Computed values

1. NbSn2TiSe8 [No. 156], -1% biaxial strain in the (0001) plane: HSE06+D3(BJ) volume 22.1 Å³ per atom
2. Zn3HgSTe3 [No. 160]: r²SCAN volume 27.8 Å³ per atom